DFT results

[MACE-MPA-0 (machine-learned potential)] Ni5Cu4 (I4/mmm): energy of formation = 0.0 eV per atom
[PET-OMat-S (machine-learned potential)] Cd4PbSn3S8 (Pmm2): energy of formation = -0.5 eV per atom
[r2SCAN+SOC] LaPdAuGe2 (P4/nmm): energy of formation = -0.8 eV per atom
[HSE] Al6PAs5 (C2): energy of formation = -0.6 eV per atom
[AM05] Nb2Ru (P-3m1) (remark: doubtful: it includes the strain energy of another functional's geometry): energy of formation = -0.2 eV per atom
[optB88-vdW] Ag2GeTe3 (Imm2) (remark: doubtful: it includes the strain energy of another functional's geometry): energy of formation = 0.0 eV per atom
[r²SCAN] Ti2WB2 (P4/mbm): energy of formation = -0.7 eV per atom
[SevenNet-l3i5 (machine-learned potential)] IrCo (R3m) (remark: not the ground state): energy of formation = 0.0 eV per atom
[r²SCAN] W2Ni3IrCo2 (Pm) (remark: doubtful: the cells may be in different spin or electronic states, so their differences needn't come from the stated change): energy of formation = 0.0 eV per atom
[optB88-vdW] PdAuAl4 (P4/mmm) (remark: doubtful: it includes the strain energy of another functional's geometry): energy of formation = -0.6 eV per atom
[SevenNet-l3i5 (machine-learned potential)] Zr8Bi (I4/mmm): energy of formation = 0.0 eV per atom
[PET-OMAD-S (machine-learned potential)] Sc8AlInSe2S4 (C2/m): energy of formation = -1.5 eV per atom